[r²SCAN] double perovskite Ca2MgIrO6: main component Vzz of the EFG tensor at Ir = -1.85 ×10²¹ V/m², asymmetry parameter of the electric field gradient at Ir = 0.31, size of the Ir NMR quadrupolar coupling CQ = 36.5 MHz, highest nuclear quadrupole resonance frequency of iridium = 18.6 MHz
[r²SCAN] BaLaAu2Zn2 in No. 164: main component Vzz of the EFG tensor at Au = 28.9 ×10²¹ V/m², asymmetry parameter of the electric field gradient at Au = 0.00, size of the Au NMR quadrupolar coupling CQ = 383 MHz, highest nuclear quadrupole resonance frequency of gold = 191 MHz